Simulation summary

| compound | case | theory | remark | transition-state destabilisation relative to the clean surface, both energies referenced to the gas (positive = less stable) [eV] |
|---|---|---|---|---|
| surface reaction Ru(acac)3(ads) → Ru(acac)2(ads) + acac(ads) on Ru(10-15) at an initial B coverage of 10.6 nm⁻² | 1.69 nm² cell, acac: acetylacetonate | optB88-vdW//rev-vdW-DF2 | the same calculation in rev-vdW-DF2 missed its lab check on clean surfaces' barriers; the surface itself rearranges; the search may have missed a lower arrangement of the layer; the clean surface was searched harder than the layer; DFT didn't follow the whole path; it binds differently on the clean surface | 2.42 |